First-principles data

LAK on r²SCAN geometries run on amorphous indium-zinc oxide (2:1 In:Zn), In atom (with a share of the trapped electrons; neighbours O at 2.12, 2.15, 2.28 and 2.56 Å; nearest metal In at 2.97 Å; 4.5 Å from the defect) at interstitial H (charge -1; as a hydroxyl; nearest metals Zn at 2.5 Å, Zn at 2.6 Å, In at 2.7 Å, In at 2.8 Å and In at 2.9 Å) (remark: such values missed their lab check, which had only other elements; a learned potential made the glass; metals trap two of the electrons, and in HSE06 such forms are almost never as stable as charge +1; includes a lasting rearrangement of the glass) finished: quadrupole coupling C_Q of ¹¹⁵In = 200 MHz, field-gradient asymmetry η = 0.32
PBEsol on rescaled r²SCAN geometries run on Ru [P6₃/mmc], Ti_Ru + O_i defect complex, 96-site supercell, 1.83 Å apart, sharing no host neighbours, O beside 3 Ru (remark: not checked against measurements) finished: binding energy (positive if they attract) = 1.050 eV
r²SCAN ΔSCF on HSE06 geometries run on Si3N4 on the polar faces of GaN, Ga atom (bonded to 1 H at 1.76 Å and 4 N at 2.00 to 2.01 Å; bonded to the added H; 4.0 Å into the GaN from the interface at the N face (000-1) of GaN) at interstitial H (charge -1; 4.6 Å into the GaN from the interface at the N face (000-1) of GaN) in a stack (remark: atoms' shifts narrowly missed their lab check; one small model of the interface) finished: core-level Ga 2p binding-energy shift (relative to the mean line inside the GaN without the defect) = -0.69 eV
DFT (r2SCAN) run on α-quartz SiO₂ [P3₂21], C-vacancy pair (C_Si–V_O), net spin 0 μB at charge -2 and 1 μB at charge -3, in a metastable form at charge -2 (remark: it has rearranged away from the named sites; an unsure charge correction; this method missed its lab check) finished: transition level above valence band (-2/-3) = 6.38 eV, transition level below conduction band (-2/-3) = 0.22 eV